Calculated properties

## (101) face of alpha-cristobalite SiO2 carrying 4.9 hydroxyls per square nanometre as single silanols, C atom (in C9H27N3Sn; bonded to 3 H and C; one of 2 alike) of reacted Sn(iPr)(NMe2)3 (turned into C9H27N3Sn (with H2 from the slab, on O)), coverage 0.61 per nm²
PBEsol ΔSCF on r2SCAN+rVV10 geometries results
remark: its lab check passed, but had no case like this; other products may be lower
C 1s binding energy (referenced to the vacuum level of the adsorbate-free surface, calibrated to one measured line): 290.37 eV